DFT results

B1 magnesium oxide, Ga$_{Mg}$-H$_{i}$ pair, charge +1, spin 1/2, about C4v symmetry, nucleus: Mg with 6 O at 2.08 to 2.12 Å, 4.46 Å from the atom with the most spin, mean of 4 alike by DD-PBE0 on HSE06 geometries (remark: this charge is never the stable one; the isotropic part lacks core polarization) -> isotropic HFCC of magnesium-25 -2.99 MHz, anisotropic ²⁵Mg hyperfine coupling constant b (A∥ = a + 2b) -0.26 MHz
monoclinic HfO2 [P21/c], Mg on Hf's site next to Sc on Hf's site, charge 0, spin 1/2, about C1 symmetry, nucleus: Mg with 7 O at 2.00 to 2.44 Å, part of the defect, 2.44 Å from the atom with the most spin by PBEsol on HSE06 geometries (remark: the isotropic part lacks core polarization) -> isotropic HFCC of magnesium-25 0.22 MHz, anisotropic ²⁵Mg hyperfine coupling constant b (A∥ = a + 2b) -0.25 MHz
diamond cubic Si [Fd-3m], interstitial Mg, charge +1, spin 1/2, about Td symmetry, nucleus: Mg with 10 Si at 2.50 to 2.78 Å, part of the defect and with the most spin by DFT-HSE06 (remark: probably depends on the cell's size; sensitive to the k-mesh; the isotropic part lacks core polarization) -> isotropic HFCC of magnesium-25 -97.5 MHz, anisotropic ²⁵Mg hyperfine coupling constant b (A∥ = a + 2b) 0.00 MHz
beta-Si3N4 [P63/m], Mg on Si's site next to P on Si's site, charge +1, spin 1, about C1 symmetry, nucleus: Mg with 4 N at 1.91 to 1.98 Å, part of the defect, 1.98 Å from the atom with the most spin by DFT-HSE06 (remark: the isotropic part lacks core polarization) -> isotropic HFCC of magnesium-25 3.26 MHz, anisotropic ²⁵Mg hyperfine coupling constant b (A∥ = a + 2b) 0.11 MHz
c-boron nitride, Mg$_{B}$-V$_{N}$ pair, charge +1, spin 1/2, about C3v symmetry, nucleus: Mg with 3 N at 1.91 Å, part of the defect, 2.48 Å from the atom with the most spin by DD-PBE0 on HSE06 geometries (remark: the isotropic part lacks core polarization) -> isotropic HFCC of magnesium-25 -48.1 MHz, anisotropic ²⁵Mg hyperfine coupling constant b (A∥ = a + 2b) -5.13 MHz
bixbyite indium oxide, Ga$_{In}$-Mg$_{In}$ pair, charge 0, spin 1/2, on the In site with 6 O at a mean 2.18 Å and the In site with 6 O at a mean 2.19 Å, about C1 symmetry, nucleus: Mg with 6 O at 2.09 to 2.19 Å, part of the defect, 2.15 Å from the atom with the most spin by PBEsol on HSE06 geometries (remark: a lower, rearranged state exists; the isotropic part lacks core polarization) -> isotropic HFCC of magnesium-25 2.89 MHz, anisotropic ²⁵Mg hyperfine coupling constant b (A∥ = a + 2b) -0.14 MHz
cubic diamond (carbon), Mg$_{C}$-V$_{C}$ pair, charge -1, spin 3/2, about C2h symmetry, nucleus: Mg with 6 C at 2.06 to 2.09 Å, part of the defect, 2.08 Å from the atom with the most spin by r2SCAN on HSE06 geometries (remark: the ground state is unsure; the isotropic part lacks core polarization) -> isotropic HFCC of magnesium-25 7.01 MHz, anisotropic ²⁵Mg hyperfine coupling constant b (A∥ = a + 2b) -1.80 MHz
β-Ga2O3 [C2/m], Mg on Ga's site next to Mg on Ga's site, charge 0, spin 1, on the Ga site with 4 O at a mean 1.84 Å and the Ga site with 6 O at a mean 2.00 Å, about C1 symmetry, nucleus: Mg with 6 O at 2.01 to 2.13 Å, part of the defect, 2.08 Å from the atom with the most spin by DFT-HSE06 (remark: the isotropic part lacks core polarization) -> isotropic HFCC of magnesium-25 1.10 MHz, anisotropic ²⁵Mg hyperfine coupling constant b (A∥ = a + 2b) -0.13 MHz
4H-silicon carbide, Mg$_{Si}$-P$_{C}$ pair, 4H polytype, charge +2, spin 3/2, on the quasi-cubic site of C and the quasi-cubic site of Si, about C3v symmetry, nucleus: Mg with 4 C at 2.09 to 2.36 Å and 1 P at 2.39 Å, part of the defect, 2.09 Å from the atom with the most spin by PBEsol on HSE06 geometries (remark: the isotropic part lacks core polarization) -> isotropic HFCC of magnesium-25 -3.94 MHz, anisotropic ²⁵Mg hyperfine coupling constant b (A∥ = a + 2b) 0.77 MHz